Crystal, Case, Method, Remark, ⁷⁵As isotropic hyperfine coupling constant a_iso [MHz], Axial hyperfine interaction parameter b for ⁷⁵As (where A∥ = a + 2b) [MHz]
ZB GaAs, "vacancy–H complex (Vac_Ga–H_i), charge 0, spin 1, about Cs symmetry, nucleus: As with 3 Ga at 2.44 to 2.47 Å, 3.68 Å from the atom with the most spin", r2SCAN on HSE06 geometries, the ground state is unsure; the isotropic part lacks core polarization; in a test radical the isotropic part was over 25% off the all-electron value, 185, 32.3